First-principles data

- Lu₇BiO₁₂ (C2/c, No. 15): DFT (r2SCAN) G-modulus 69 GPa, Young's modulus E 180 GPa
- Ca₄NiAu₇ (P1, No. 1): DFT (r2SCAN) G-modulus 20 GPa, Young's modulus E 55 GPa
- SrB2Se4 (P21/c): DFT (r2SCAN) G-modulus 22 GPa, Young's modulus E 56 GPa
- Co₅Si (P3̄m1, No. 164): DFT (r2SCAN) G-modulus 99 GPa, Young's modulus E 257 GPa
- Ti₆RhGa (P4/mmm, No. 123): DFT (r2SCAN) G-modulus 61 GPa, Young's modulus E 158 GPa
- YNiSi3 (Cmmm): DFT (r2SCAN) G-modulus 94 GPa, Young's modulus E 227 GPa
- Pd₁₁Ag₂₄Bi (Cm, No. 8): DFT (r2SCAN) G-modulus 35 GPa, Young's modulus E 96 GPa
- Fe2CoSn3 (Cmmm): DFT (r2SCAN) G-modulus 50 GPa, Young's modulus E 127 GPa
- Zr₃Re₁₀N₂₀ (Pnnm, No. 58): DFT (r2SCAN) G-modulus 137 GPa, Young's modulus E 344 GPa
- CaIrGe (P4/nmm, No. 129): DFT (r2SCAN) G-modulus 51 GPa, Young's modulus E 127 GPa
- Gd₂Te₂Se (R3̄m, No. 166): DFT (r2SCAN) G-modulus 13 GPa, Young's modulus E 31 GPa
- Zr2GeO6 (C2/c): DFT (r2SCAN) G-modulus 63 GPa, Young's modulus E 172 GPa